Calculated properties

- K3Na2TlCl6 [C2/m]: HSE06 calculated min. direct gap 5.00 eV, bandgap calculated with spin–orbit coupling (SOC) 4.75 eV, calculated SOC-corrected minimum direct gap 4.76 eV